1. m-HfO2(-111), initially bare, θ(HCl) = 0.8 nm⁻², cell area 1.31 nm²: HSE06//r2SCAN+rVV10 shift of the vacuum level from the unmodified surface (against the potential deep in the slab) 0.09 eV